DFT results

We ran PBEsol on HSE06 geometries on O on P's site next to Si on Ga's site in zinc-blende GaP [F-43m] (charge +1, spin 1/2, about Cs symmetry) (remark: this charge is never the stable one) and found that its net spin on all the Ga atoms is 0.59 electrons, its net spin on all the O atoms is 0.08 electrons, its net spin on all the P atoms is 0.30 electrons and its net spin on all the Si atoms is 0.02 electrons.